crystal & space group & theory & computed minimum direct band gap [eV] & m$_h$* (harmonic average over directions) [mₑ] \\
\hline
ZrSSe & Pmn21 & HSE06+D3(BJ) & 1.183 & 0.513 \\